We ran rev-vdW-DF2//r2SCAN+rVV10 on GeCl4 adsorbed on dehydrated a-SiO₂ (1.4 free OH nm⁻², strained and exposed Si) (1.45 nm² cell) (remark: not checked against measurements; one patch of a glass that a learned potential made; the slab has a lower form) and found that its molecular E_ads, negative for exothermic adsorption is -0.49 eV.